We ran PET-OMat-S (machine-learned potential) on orthorhombic Y4PdAl3 (Pmm2) and found that its arithmetic mean of the Voigt and Reuss shear moduli is 28.55 GPa, its VRH Young's modulus is 74.42 GPa, its Poisson's ratio from the Hill-averaged bulk and shear moduli is 0.303, its longitudinal sound velocity vl (polycrystalline) is 4.664 km s⁻¹, its speed of sound (shear waves, polycrystal) is 2.477 km s⁻¹ and its θD^el is 284.8 K.

We ran r2SCAN on triclinic C3H5N9 (P-1) (+1% biaxial strain in the (001) plane) and found that its effective mass of electrons is 2.41 m₀.

We ran PBEsol on monoclinic ordered Sn2CdSe1.5Te1.5 (P2/m) (at 2 GPa) and found that its cell volume per atom is 26.4 Å³/atom.

We ran HSE06 on hexagonal InGaS3 (P6_1) (+2% biaxial strain in the (0001) plane, other dimensions held) and found that its average distance from each atom to its closest neighbor is 2.323 Å, its smallest first-neighbour distance of indium is 2.513 Å and its maximum first-shell In–neighbour separation r_max is 2.679 Å.

When orthorhombic Rh3Au (Cmmm) is calculated with r2SCAN, the formation enthalpy is 0.18 eV per atom.

When trigonal La6Co2Pd (P-31m) is calculated with PBEsol, the single-crystal elastic constant C33 is 34.38 GPa, the single-crystal elastic constant C44 is 7.47 GPa, the Poisson's ratio from the Hill-averaged bulk and shear moduli is 0.301, the longitudinal sound velocity vl (polycrystalline) is 2.321 km s⁻¹, the speed of sound (shear waves, polycrystal) is 1.239 km s⁻¹ and the θD^el is 132.4 K.

We ran r2SCAN on tetragonal VRh6In (P4/mmm) and found that its K0 is 238 GPa.

We ran PET-MAD-S 1.6 (machine-learned potential) on tetragonal La3Ni2N6 (I4/mmm) (remark: not the ground state) and found that its single-crystal elastic constant C44 is 60.14 GPa, its Poisson's ratio from the Hill-averaged bulk and shear moduli is 0.363, its longitudinal sound velocity vl (polycrystalline) is 5.461 km s⁻¹, its speed of sound (shear waves, polycrystal) is 2.532 km s⁻¹ and its θD^el is 353.4 K.